DFT results

[r2SCAN+rVV10] Mo(C6H6)2/H(1 ML, fcc)/Ru(0001), undissociated, 0.99 molecules/nm²: Q_Bader(adsorbate), net = 0.42 e, Δφ upon adsorption = -2.18 eV, modulus of the adsorbate's Hirshfeld-projected spin magnetic moment = 0.46 μB
[rev-vdW-DF2] atomic O adsorbed on Rh(211) precovered with 1.7 hfac per nm², 1.78 nm² cell, hfac: hexafluoroacetylacetonate (remark: the search may have missed a lower arrangement of the layer): adsorbate net charge from Bader charge analysis = -0.69 e, work function shift upon adsorption = 0.09 eV, wavenumber of the stiffest harmonic adsorbate mode = 547 cm⁻¹